Calculated properties

formula & space group & method & result \\
\hline
orthorhombic Ca$_{3}$(BH$_{4}$)$_{3}$(BO$_{3}$) (calcium borohydride borate) & Cmc2$_{1}$, #36 & DFT-r2SCAN & rms displacement along one axis at 298 K (Ca) 0.111 Å; rms displacement along one axis at 298 K (H) 0.198 Å; rms displacement along one axis at 298 K (B) 0.115 Å; rms displacement along one axis at 298 K (O) 0.101 Å \\
SmScSi & I4/mmm & DFT-r2SCAN & rms displacement along one axis at 298 K (Sm) 0.080 Å; rms displacement along one axis at 298 K (Sc) 0.090 Å; rms displacement along one axis at 298 K (Si) 0.083 Å \\
triclinic ZnV$_{3}$O$_{7}$ & P-1, #2 & r²SCAN+U & rms displacement along one axis at 298 K (Zn) 0.097 Å; rms displacement along one axis at 298 K (V) 0.093 Å; rms displacement along one axis at 298 K (O) 0.086 Å \\
La3Y13O24 & C2 & DFT-r2SCAN & rms displacement along one axis at 298 K (La) 0.066 Å; rms displacement along one axis at 298 K (Y) 0.065 Å; rms displacement along one axis at 298 K (O) 0.078 Å \\
orthorhombic BaNiNpS$_{3}$ & Cmcm, #63 & DFT-r2SCAN & rms displacement along one axis at 298 K (Ba) 0.105 Å; rms displacement along one axis at 298 K (Ni) 0.102 Å; rms displacement along one axis at 298 K (Np) 0.075 Å; rms displacement along one axis at 298 K (S) 0.089 Å \\
NiSb2O6 & P42/mnm & r²SCAN+U & rms displacement along one axis at 298 K (Ni) 0.061 Å; rms displacement along one axis at 298 K (Sb) 0.050 Å; rms displacement along one axis at 298 K (O) 0.072 Å \\
rhombohedral ordered Ba$_{0.8}$Ca$_{0.2}$Te & R-3m, #166 & r²SCAN+rVV10 & rms displacement along one axis at 298 K (Ba) 0.109 Å; rms displacement along one axis at 298 K (Ca) 0.118 Å; rms displacement along one axis at 298 K (Te) 0.110 Å \\
tetragonal Sr$_{5}$Au$_{2}$O$_{8}$ & I4/mmm, #139 & DFT-r2SCAN & rms displacement along one axis at 298 K (Sr) 0.090 Å; rms displacement along one axis at 298 K (Au) 0.070 Å; rms displacement along one axis at 298 K (O) 0.091 Å \\